DFT results

Formula & Case & Functional & Remark & Harmonic wavenumber [cm-1] \\
\hline
α-cristobalite SiO2(101) surface with 4.9 single silanol groups per nm² & band of the C-H stretch of CH2 bonded to C and N (the higher in wavenumber of 2 such; one mode per cell) at the reacting site before the step O-Hf(NEtMe)(OH)2* + H2O → O-Hf(OH)3* + HNEtMe (earlier: Hf(NEtMe)4 binds at O-H and loses NEtMe as HNEtMe, then H2O replaces the grafted group's NEtMe with OH, releasing HNEtMe (twice)), 1.6 nm² surface cell & GGA-PBEsol & such values missed their lab check in r2SCAN+rVV10 & 2978 \\